First-principles data

CHCCHCCF2 adsorbed on Al-terminated θ-CuAl2(001) by detailed balance with unit sticking on RPBE//rev-vdW-DF2 (remark: the same calculation in rev-vdW-DF2 missed its lab check on binding energies) → log10 of the desorption rate constant in s⁻¹ (200 °C) -10.9, log10 of the desorption rate constant in s⁻¹ (300 °C) -5.6, log10 of the desorption rate constant in s⁻¹ (400 °C) -1.9
adsorbed SiBr3I on Si-terminated tetragonal WSi2(112) by detailed balance with unit sticking on rev-vdW-DF2 (remark: this method missed its lab check on binding energies; an adsorbate has partly split) → log10 of the desorption rate constant in s⁻¹ (200 °C) 5.1, log10 of the desorption rate constant in s⁻¹ (300 °C) 7.0, log10 of the desorption rate constant in s⁻¹ (400 °C) 8.2
MoCl3/Mo(111) by detailed balance with unit sticking on optB88-vdW//rev-vdW-DF2 (remark: the same calculation in rev-vdW-DF2 missed its lab check on binding energies; some starts fell apart, so it may be short-lived) → log10 of the desorption rate constant in s⁻¹ (200 °C) -56.0, log10 of the desorption rate constant in s⁻¹ (300 °C) -43.1, log10 of the desorption rate constant in s⁻¹ (400 °C) -34.1
Si3H8 surface species on a Mo3Si(110) slab with silicon termination by detailed balance with unit sticking on optB88-vdW//rev-vdW-DF2 (remark: the same calculation in rev-vdW-DF2 missed its lab check on binding energies) → log10 of the desorption rate constant in s⁻¹ (200 °C) -1.4, log10 of the desorption rate constant in s⁻¹ (300 °C) 2.2, log10 of the desorption rate constant in s⁻¹ (400 °C) 4.7
Si2Cl6 adsorbate on the Si/Ti-terminated Ti5Si3(0001) facet by detailed balance with unit sticking on optB88-vdW//rev-vdW-DF2 (remark: the same calculation in rev-vdW-DF2 missed its lab check on binding energies; the program warned about an electronic state; some starts fell apart, so it may be short-lived) → log10 of the desorption rate constant in s⁻¹ (200 °C) 4.9, log10 of the desorption rate constant in s⁻¹ (300 °C) 7.0, log10 of the desorption rate constant in s⁻¹ (400 °C) 8.4
CH3CHNCH3 adsorbed on Al/Ni-terminated NiAl(110) by detailed balance with unit sticking on r2SCAN+rVV10//rev-vdW-DF2 (remark: the same calculation in rev-vdW-DF2 missed its lab check on binding energies) → log10 of the desorption rate constant in s⁻¹ (200 °C) 5.4, log10 of the desorption rate constant in s⁻¹ (300 °C) 7.2, log10 of the desorption rate constant in s⁻¹ (400 °C) 8.5
RhF4 adsorbed on Al/Rh-terminated RhAl(110) by detailed balance with unit sticking on r2SCAN+rVV10//rev-vdW-DF2 (remark: the same calculation in rev-vdW-DF2 missed its lab check on binding energies) → log10 of the desorption rate constant in s⁻¹ (200 °C) -53.6, log10 of the desorption rate constant in s⁻¹ (300 °C) -41.1, log10 of the desorption rate constant in s⁻¹ (400 °C) -32.3
Hdmap adsorbed on Ni-terminated δ-Ni2Si(100) (axes b < a < c), Hdmap: 1-dimethylamino-2-propanol by detailed balance with unit sticking on optB88-vdW//rev-vdW-DF2 (remark: the same calculation in rev-vdW-DF2 missed its lab check on binding energies) → log10 of the desorption rate constant in s⁻¹ (200 °C) -0.1, log10 of the desorption rate constant in s⁻¹ (300 °C) 3.1, log10 of the desorption rate constant in s⁻¹ (400 °C) 5.4
SiCl3CH3 on CsCl-type RuSi(110) terminated by both Ru and Si by detailed balance with unit sticking on optB88-vdW//rev-vdW-DF2 (remark: the same calculation in rev-vdW-DF2 missed its lab check on binding energies) → log10 of the desorption rate constant in s⁻¹ (200 °C) 11.1, log10 of the desorption rate constant in s⁻¹ (300 °C) 11.9, log10 of the desorption rate constant in s⁻¹ (400 °C) 12.4
cyclic adsorbate cyclo[C(CH3)CH2CH2CH2CH] on a Ru(0001) slab by detailed balance with unit sticking on optB88-vdW//rev-vdW-DF2 (remark: the same calculation in rev-vdW-DF2 missed its lab check on binding energies) → log10 of the desorption rate constant in s⁻¹ (200 °C) 3.0, log10 of the desorption rate constant in s⁻¹ (300 °C) 5.7, log10 of the desorption rate constant in s⁻¹ (400 °C) 7.5
SiHI3/Cu(111) by detailed balance with unit sticking on rev-vdW-DF2 (remark: this method missed its lab check on binding energies; some starts fell apart, so it may be short-lived) → log10 of the desorption rate constant in s⁻¹ (200 °C) 8.0, log10 of the desorption rate constant in s⁻¹ (300 °C) 9.4, log10 of the desorption rate constant in s⁻¹ (400 °C) 10.4
SiH2Br2 adsorbed on W(110) by detailed balance with unit sticking on r2SCAN+rVV10//rev-vdW-DF2 (remark: the same calculation in rev-vdW-DF2 missed its lab check on binding energies; some starts fell apart, so it may be short-lived) → log10 of the desorption rate constant in s⁻¹ (200 °C) -18.0, log10 of the desorption rate constant in s⁻¹ (300 °C) -11.9, log10 of the desorption rate constant in s⁻¹ (400 °C) -7.7
atomic F adsorbed on Si-terminated hexagonal MoSi2(10-11) by detailed balance with unit sticking on RPBE//rev-vdW-DF2 (remark: the same calculation in rev-vdW-DF2 missed its lab check on binding energies) → log10 of the desorption rate constant in s⁻¹ (200 °C) -34.5, log10 of the desorption rate constant in s⁻¹ (300 °C) -25.9, log10 of the desorption rate constant in s⁻¹ (400 °C) -19.9
CH3CCH(ads) on PtSi(011) (b < a < c setting) with outermost Si layer by detailed balance with unit sticking on RPBE//rev-vdW-DF2 (remark: the same calculation in rev-vdW-DF2 missed its lab check on binding energies) → log10 of the desorption rate constant in s⁻¹ (200 °C) 0.1, log10 of the desorption rate constant in s⁻¹ (300 °C) 3.1, log10 of the desorption rate constant in s⁻¹ (400 °C) 5.1
Al(EtCp)(CH3)2 adsorbed on Al/Ir-terminated IrAl(110) by detailed balance with unit sticking on r2SCAN+rVV10//rev-vdW-DF2 (remark: the same calculation in rev-vdW-DF2 missed its lab check on binding energies) → log10 of the desorption rate constant in s⁻¹ (200 °C) -17.9, log10 of the desorption rate constant in s⁻¹ (300 °C) -11.0, log10 of the desorption rate constant in s⁻¹ (400 °C) -6.2
SiI3N(CH3)2 on the silicon-terminated (021) surface of C49-phase TiSi2 (lattice parameters a < c < b) by detailed balance with unit sticking on r2SCAN+rVV10//rev-vdW-DF2 (remark: the same calculation in rev-vdW-DF2 missed its lab check on binding energies; some starts fell apart, so it may be short-lived) → log10 of the desorption rate constant in s⁻¹ (200 °C) 10.9, log10 of the desorption rate constant in s⁻¹ (300 °C) 12.2, log10 of the desorption rate constant in s⁻¹ (400 °C) 13.1
AlHF2 surface species on an Al3Ti(110) slab with aluminum termination by detailed balance with unit sticking on RPBE//rev-vdW-DF2 (remark: the same calculation in rev-vdW-DF2 missed its lab check on binding energies) → log10 of the desorption rate constant in s⁻¹ (200 °C) 3.7, log10 of the desorption rate constant in s⁻¹ (300 °C) 6.0, log10 of the desorption rate constant in s⁻¹ (400 °C) 7.6
AlClF2 adsorbate on γ-phase TiAl(110) with Al termination by detailed balance with unit sticking on rev-vdW-DF2 (remark: this method missed its lab check on binding energies) → log10 of the desorption rate constant in s⁻¹ (200 °C) -5.7, log10 of the desorption rate constant in s⁻¹ (300 °C) -1.7, log10 of the desorption rate constant in s⁻¹ (400 °C) 1.0
CH2CHOH/Pt(111) by detailed balance with unit sticking on RPBE//rev-vdW-DF2 (remark: the same calculation in rev-vdW-DF2 missed its lab check on binding energies) → log10 of the desorption rate constant in s⁻¹ (200 °C) 11.8, log10 of the desorption rate constant in s⁻¹ (300 °C) 12.8, log10 of the desorption rate constant in s⁻¹ (400 °C) 13.4
SiH3F/Ir(211) by detailed balance with unit sticking on rev-vdW-DF2 (remark: this method missed its lab check on binding energies; some starts fell apart, so it may be short-lived) → log10 of the desorption rate constant in s⁻¹ (200 °C) 11.7, log10 of the desorption rate constant in s⁻¹ (300 °C) 12.1, log10 of the desorption rate constant in s⁻¹ (400 °C) 12.4
HI adsorbed on Ni/Si-terminated NiSi(111) by detailed balance with unit sticking on r2SCAN+rVV10//rev-vdW-DF2 (remark: the same calculation in rev-vdW-DF2 missed its lab check on binding energies; some starts fell apart, so it may be short-lived) → log10 of the desorption rate constant in s⁻¹ (200 °C) 10.6, log10 of the desorption rate constant in s⁻¹ (300 °C) 11.2, log10 of the desorption rate constant in s⁻¹ (400 °C) 11.6
Ru(C6H6)(chd) adsorbed on Al-terminated RuAl(100), chd: 1,3-cyclohexadiene by detailed balance with unit sticking on optB88-vdW//rev-vdW-DF2 (remark: the same calculation in rev-vdW-DF2 missed its lab check on binding energies) → log10 of the desorption rate constant in s⁻¹ (200 °C) 9.9, log10 of the desorption rate constant in s⁻¹ (300 °C) 11.1, log10 of the desorption rate constant in s⁻¹ (400 °C) 12.0
CH3CH2CH3/Co(0001) by detailed balance with unit sticking on rev-vdW-DF2 (remark: this method missed its lab check on binding energies) → log10 of the desorption rate constant in s⁻¹ (200 °C) 11.8, log10 of the desorption rate constant in s⁻¹ (300 °C) 12.3, log10 of the desorption rate constant in s⁻¹ (400 °C) 12.6
Al(C2H5)Cl2 surface species on an Al3Ta(110) slab with aluminum termination by detailed balance with unit sticking on optB88-vdW//rev-vdW-DF2 (remark: the same calculation in rev-vdW-DF2 missed its lab check on binding energies) → log10 of the desorption rate constant in s⁻¹ (200 °C) -3.5, log10 of the desorption rate constant in s⁻¹ (300 °C) 0.1, log10 of the desorption rate constant in s⁻¹ (400 °C) 2.7
SiClF3 adsorbed on Si-terminated MnP-type RhSi(011) (axes b < a < c) by detailed balance with unit sticking on r2SCAN+rVV10//rev-vdW-DF2 (remark: the same calculation in rev-vdW-DF2 missed its lab check on binding energies) → log10 of the desorption rate constant in s⁻¹ (200 °C) 12.2, log10 of the desorption rate constant in s⁻¹ (300 °C) 12.7, log10 of the desorption rate constant in s⁻¹ (400 °C) 13.0
SiHI3 adsorbed on Si-terminated NiSi2(111) by detailed balance with unit sticking on r2SCAN+rVV10//rev-vdW-DF2 (remark: the same calculation in rev-vdW-DF2 missed its lab check on binding energies) → log10 of the desorption rate constant in s⁻¹ (200 °C) 10.7, log10 of the desorption rate constant in s⁻¹ (300 °C) 11.8, log10 of the desorption rate constant in s⁻¹ (400 °C) 12.5
I2 surface species on a CoSi2(111) slab with silicon termination by detailed balance with unit sticking on r2SCAN+rVV10//rev-vdW-DF2 (remark: the same calculation in rev-vdW-DF2 missed its lab check on binding energies; some starts fell apart, so it may be short-lived) → log10 of the desorption rate constant in s⁻¹ (200 °C) 3.2, log10 of the desorption rate constant in s⁻¹ (300 °C) 5.3, log10 of the desorption rate constant in s⁻¹ (400 °C) 6.7
Ni(tmeda)Cl2 adsorbed on Ni(111), tmeda: tetramethylethylenediamine by detailed balance with unit sticking on rev-vdW-DF2 (remark: this method missed its lab check on binding energies; some starts fell apart, so it may be short-lived) → log10 of the desorption rate constant in s⁻¹ (200 °C) -6.3, log10 of the desorption rate constant in s⁻¹ (300 °C) -2.4, log10 of the desorption rate constant in s⁻¹ (400 °C) 0.4
C2H2/HfSi(210) (Si termination, lattice parameters b < c < a) by detailed balance with unit sticking on r2SCAN+rVV10//rev-vdW-DF2 (remark: the same calculation in rev-vdW-DF2 missed its lab check on binding energies) → log10 of the desorption rate constant in s⁻¹ (200 °C) -9.7, log10 of the desorption rate constant in s⁻¹ (300 °C) -5.0, log10 of the desorption rate constant in s⁻¹ (400 °C) -1.7
adsorbed F atom on Rh(111) by detailed balance with unit sticking on rev-vdW-DF2 (remark: this method missed its lab check on binding energies) → log10 of the desorption rate constant in s⁻¹ (200 °C) -25.5, log10 of the desorption rate constant in s⁻¹ (300 °C) -18.5, log10 of the desorption rate constant in s⁻¹ (400 °C) -13.7
CH3CH2CH2CH3 adsorbed on Si-terminated ZrSi2(021) (axes c < a < b) by detailed balance with unit sticking on optB88-vdW//rev-vdW-DF2 (remark: the same calculation in rev-vdW-DF2 missed its lab check on binding energies) → log10 of the desorption rate constant in s⁻¹ (200 °C) 11.0, log10 of the desorption rate constant in s⁻¹ (300 °C) 11.7, log10 of the desorption rate constant in s⁻¹ (400 °C) 12.1